Simulation summary

| Crystal | Space group | Functional | Result |
|---|---|---|---|
| Rh$_{3}$PtAl$_{4}$ | P4/mmm | GGA-PBEsol | elastic stiffness c33 249.7 GPa; elastic stiffness c44 109.4 GPa; Poisson's ratio (Hill) 0.328; longitudinal wave speed c$_{L}$ in a polycrystal 5.797 km/s; aggregate shear-wave velocity V$_{S}$ 2.931 km/s; θ$_{D}$^el 411.3 K |
| YLuN$_{2}$ | P$\bar{3}$m1 | SG4 | elastic stiffness c33 356.9 GPa; elastic stiffness c44 141.8 GPa; Poisson's ratio (Hill) 0.188 |
| Nb$_{2}$FeNiSn$_{2}$ | I$\bar{4}$2d | r²SCAN | elastic stiffness c33 304.5 GPa; elastic stiffness c44 70.59 GPa; Poisson's ratio (Hill) 0.286; longitudinal wave speed c$_{L}$ in a polycrystal 5.674 km/s; aggregate shear-wave velocity V$_{S}$ 3.107 km/s; θ$_{D}$^el 396.7 K |
| SrFeRhP$_{2}$ | I$\bar{4}$m2 | HSE | elastic stiffness c33 108.1 GPa; elastic stiffness c44 38.19 GPa; Poisson's ratio (Hill) 0.248; longitudinal wave speed c$_{L}$ in a polycrystal 5.459 km/s; aggregate shear-wave velocity V$_{S}$ 3.158 km/s; θ$_{D}$^el 404.0 K |
| HfZrTi$_{3}$N$_{5}$ | I4mm | GGA-PBEsol | elastic stiffness c33 578.2 GPa; elastic stiffness c44 143.0 GPa; Poisson's ratio (Hill) 0.234 |
| Y4Al2O | I4/mmm | GGA-PBEsol | elastic stiffness c33 115.7 GPa; elastic stiffness c44 15.66 GPa; Poisson's ratio (Hill) 0.301; longitudinal wave speed c$_{L}$ in a polycrystal 5.171 km/s; aggregate shear-wave velocity V$_{S}$ 2.756 km/s; θ$_{D}$^el 321.2 K |
| YRu2GeSi | I4mm | GGA-PBEsol | elastic stiffness c33 229.7 GPa; elastic stiffness c44 67.22 GPa; Poisson's ratio (Hill) 0.298; longitudinal wave speed c$_{L}$ in a polycrystal 5.701 km/s; aggregate shear-wave velocity V$_{S}$ 3.058 km/s; θ$_{D}$^el 397.2 K |
| ScPt$_{2}$Si$_{2}$ | P4/nmm | GGA-PBEsol | elastic stiffness c33 270.8 GPa; elastic stiffness c44 58.20 GPa; Poisson's ratio (Hill) 0.354; longitudinal wave speed c$_{L}$ in a polycrystal 4.955 km/s; aggregate shear-wave velocity V$_{S}$ 2.353 km/s; θ$_{D}$^el 313.1 K |
| Pd$_{9}$ZnBi$_{2}$ | P4/mmm | GGA-PBEsol | elastic stiffness c33 205.8 GPa; elastic stiffness c44 69.89 GPa; Poisson's ratio (Hill) 0.356 |
| HfNbCSn | P63mc | GGA-PBEsol | elastic stiffness c33 284.3 GPa; elastic stiffness c44 110.3 GPa; Poisson's ratio (Hill) 0.294; longitudinal wave speed c$_{L}$ in a polycrystal 5.090 km/s; aggregate shear-wave velocity V$_{S}$ 2.750 km/s; θ$_{D}$^el 361.7 K |
| Y$_{2}$RhZn$_{6}$ | P$\bar{3}$m1 | GGA-PBEsol | elastic stiffness c33 134.3 GPa; elastic stiffness c44 42.14 GPa; Poisson's ratio (Hill) 0.379; longitudinal wave speed c$_{L}$ in a polycrystal 4.232 km/s; aggregate shear-wave velocity V$_{S}$ 1.866 km/s; θ$_{D}$^el 244.0 K |
| PdNi$_{2}$Zn$_{3}$ | P4/mmm | GGA-PBEsol | elastic stiffness c33 192.5 GPa; elastic stiffness c44 112.6 GPa; Poisson's ratio (Hill) 0.327; longitudinal wave speed c$_{L}$ in a polycrystal 5.229 km/s; aggregate shear-wave velocity V$_{S}$ 2.652 km/s; θ$_{D}$^el 384.1 K |
| Sr$_{2}$RhCoSi$_{2}$ | P$\bar{4}$m2 | HSE | elastic stiffness c33 30.26 GPa; elastic stiffness c44 17.32 GPa; Poisson's ratio (Hill) 0.190 |
| TiAg$_{2}$Al$_{9}$ | P4/mmm | GGA-PBEsol | elastic stiffness c33 171.2 GPa; elastic stiffness c44 33.81 GPa; Poisson's ratio (Hill) 0.300 |
| LaNiSiN | P4/nmm | GGA-PBEsol | elastic stiffness c33 288.0 GPa; elastic stiffness c44 78.41 GPa; Poisson's ratio (Hill) 0.296; longitudinal wave speed c$_{L}$ in a polycrystal 6.066 km/s; aggregate shear-wave velocity V$_{S}$ 3.263 km/s; θ$_{D}$^el 440.7 K |
| Y2SiSe | I41/amd | GGA-PBEsol | elastic stiffness c33 179.2 GPa; elastic stiffness c44 30.93 GPa; Poisson's ratio (Hill) 0.240; longitudinal wave speed c$_{L}$ in a polycrystal 5.308 km/s; aggregate shear-wave velocity V$_{S}$ 3.104 km/s; θ$_{D}$^el 357.3 K |